## Al2BiLaO6 (P4/mmm, no. 123)
PET-OMat-S (machine-learned potential) results
elastic constant C44: 143.2 GPa
Poisson's ratio (Hill average): 0.238
longitudinal speed of sound in a polycrystal: 6.831 km/s
transverse speed of sound in a polycrystal: 4.007 km/s
elastic Debye temperature: 595.4 K